Computed values

crystal & space group & theory & remark & mixing energy relative to GeSc₂Se₂Te₂ and GeBi₂Se₂Te₂ in the Pmm2 structure [meV atom⁻¹] \\
\hline
orthorhombic GeScBiSe₂Te₂ & Pmm2 & DFT (PBE) & doubtful: the cell and its end members may not have kept one structure & 3.478 \\